the gas-phase dissociative ionization e⁻ + MgH(NMe2) → MgH⁺ + NMe2 + 2 e⁻ was studied in CCSD(T)//ωB97X-D3(BJ) (remark: not checked against measurements), where its thermochemical threshold energy at 0 K equals 9.94 eV. The etch step *TaCl3 + *Cl → TaCl4(g) (the Ta is an adatom, and takes Cl from the terrace) on Ta(110) with 0.8 Cl per nm² on its terrace (1.23 nm² cell) was studied in transition-state theory on rev-vdW-DF2//r²SCAN+rVV10 (remark: not checked against measurements; a higher saddle may lie on the way; its electronic state is in doubt; the products lie above the transition state), where its log10 of the rate constant of crossing the barrier in s⁻¹ (25 °C) equals 0.3, its log10 of the rate constant of crossing the barrier in s⁻¹ (250 °C) equals 5.7 and its log10 of the rate constant of crossing the barrier in s⁻¹ (600 °C) equals 8.6. Within transition-state theory on rev-vdW-DF2//r²SCAN+rVV10, the reaction AlMe3 → AlMe2* + Me* (AlMe3 = trimethylaluminium) at a full inhibitor layer of (dimethylamino)trimethylsilane (bound by SiMe3(NMe2) → SiC5H14N* + ½ H2; 2.0 per nm²), less one molecule per cell, on clean W(110) (1.48 nm² supercell, gas pressure 10 Pa) (remark: not checked against measurements; the product can fall back, so it assumes a further step that takes 1 s; with estimated vibrations) is found to have a log10 of the net rate per site in s⁻¹, ignoring competing reactions (150 °C) of 4.4, a log10 of the net rate per site in s⁻¹, ignoring competing reactions (250 °C) of 4.1 and a log10 of the net rate per site in s⁻¹, ignoring competing reactions (350 °C) of 3.4. Glide on (11-22) with slip vector 1/3[-1-123] in Zr (space group P63/mmc) was studied in PBEsol on r²SCAN geometries (remark: not checked against measurements), where its unstable stacking fault energy (also relaxed sideways) equals 739 mJ/m². Ta replacing one Ni atom in the topmost atomic layer of the Ni-terminated (100) surface of δ-Ni2Si (axes chosen so that b < a < c) was studied in r²SCAN+rVV10 on rescaled rev-vdW-DF2 geometries (remark: the same calculation in rev-vdW-DF2 missed its lab check on pure metals; the clean slab may be magnetic; run without spin, though it may be magnetic), where its substitution energy (Ta taken from solid Ta, Ni returned to ferromagnetic solid Ni) equals 1.48 eV. a 6-atom Sn cluster on bare TiN(100) (lowest form found, unreacted with the surface) was studied in RPBE (remark: the same calculation in r2SCAN+rVV10 missed its lab check; a larger cell may hold a lower, longer shape), where its binding energy per atom against isolated adatoms (positive if bound) equals 0.42 eV, its binding energy per atom against free atoms (positive if bound) equals 2.52 eV, its energy to split into adsorbed clusters of 4 and 2 atoms equals 0.74 eV and its energy to split into adsorbed clusters of 3 and 3 atoms equals 0.48 eV. Within r²SCAN, a defect pair of a N-for-O substitution and the Cu interstitial in m-HfO2 (ground-state structure at each charge state q) (remark: not checked against measurements) is found to have a relaxation volume (charge 0) of 8.2 Å³, a slope of the formation energy with tensile biaxial strain in the (001) plane (charge 0) of -134 meV/% and a slope of the formation energy with tensile strain under uniaxial stress along [100] (charge 0) of -53 meV/%. the aqueous scission of the germanium–oxygen bond in GeF3-OGe(OH)3 (a molecular model for GeO2) by HF in the presence of H3O⁺ (associative mechanism, 3 additional explicit waters, preformed etchant complex at 1 mol/L) was studied in PBE0-D3(BJ)/SMD//B3LYP-D4 (remark: this method missed its lab check; the change with temperature is unreliable), where its log10 of the Eyring rate per bond in s⁻¹ (80 °C, 1 mol/L of preassociated etchant) equals 7.2. Within scalar-relativistic r²SCAN, an isolated pair of neutral He and Hg atoms (lowest electronic state found, positive if the Hg end is positive) is found to have a dipole moment (0.1 Å apart) of -0.09 D, a dipole moment (0.125 Å apart) of -0.07 D, a dipole moment (0.15 Å apart) of -0.07 D, a dipole moment (0.2 Å apart) of -0.11 D, a dipole moment (0.25 Å apart) of -0.17 D and a dipole moment (0.3 Å apart) of -0.23 D. Within transition-state theory on r²SCAN+rVV10, the reaction Al-O + H2O → Al-OH + H-O of one molecule with one Al-O bond in amorphous Al2O3 (at one 1.78 Å bond picked as typical, with the attacked Al bonded to 5 O, and the leaving O to 3 Al at angles of 129° and 136° to the bond) (remark: not checked against measurements; a learned potential made the glass; other bonds change too; may be several orders of magnitude too high; the search is unsure in glasses with a metal; rough, as the saddle's unstable mode wasn't resolved; the attacked bond doesn't fully break; a higher saddle may lie on the way; no tunnelling or back reaction) is found to have a log10 of the rate per bond in s⁻¹ (in equilibrium with the gas at 1 bar, 25 °C) of -23.0. Within harmonic transition-state theory on r²SCAN+rVV10//rev-vdW-DF2, the reaction Al(CH3)3* + MoO2Cl2* → Al(CH3)3Cl* + MoO2Cl* on Mo(111) (remark: the same calculation in rev-vdW-DF2 missed its lab check on barriers; only an estimate, as no saddle converged) is found to have a log10 of the forward rate constant in s⁻¹ (200 °C, per site at unit coverages) of -10.7, a log10 of the forward rate constant in s⁻¹ (300 °C, per site at unit coverages) of -6.6, a log10 of the forward rate constant in s⁻¹ (400 °C, per site at unit coverages) of -3.7 and a log10 of the backward rate constant in s⁻¹ (300 °C, per site at unit coverages) of 2.3. An In atom (with a share of the trapped electrons; neighbours O at 2.15, 2.29, 2.31 and 2.54 Å; nearest metal In at 2.86 Å; 3.44 Å from the defect) at interstitial H (charge -1; as a hydroxyl; nearest metals In at 2.6 Å, Zn at 2.6 Å, Ga at 3.0 Å, Ga at 3.0 Å and Ga at 3.1 Å) in low-density amorphous structure of InGaZnO4 at 5.24 grams per cubic centimetre was studied in LAK on r²SCAN geometries (remark: such values missed their lab check, which had only other elements; a learned potential made the glass; metals trap two of the electrons, and in HSE06 such forms are almost never as stable as charge +1), where its quadrupole coupling C_Q of ¹¹⁵In equals -391 MHz and its field-gradient asymmetry η equals 0.74. Within ωB97X-D3(BJ), gaseous InH3(SMe2)⁻ (doublet, in loosely held pieces, anion of: (dimethyl sulfide)trihydridoindium) is found to have a zero-point energy of 2.379 eV. Within HSE06 at r²SCAN's lattice, a C-for-O substitution in rutile SnO2 (charge +2, C1 symmetry, local vibrational mode: the 3rd highest of 3, mainly a stretch of Sn-C) (remark: its lab check passed, but had no case like this; may lie within the host's longitudinal optical band) is found to have a harmonic wavenumber of 800 cm-1. the gas-phase dissociative electron attachment e⁻ + BCl2(NH2) → BCl(NH2) + Cl⁻ was studied in ωB97M-V//ωB97X-D3(BJ) (remark: not checked against measurements), where its thermochemical threshold energy at 0 K equals 1.68 eV. Within RPBE//rev-vdW-DF2, the dissociation of adsorbed RhF2 into adsorbed RhF and F on the Al/Rh-terminated RhAl(110) surface (remark: further bonds break past the saddle) is found to have an activation barrier from the adsorbed reactant of 0.42 eV.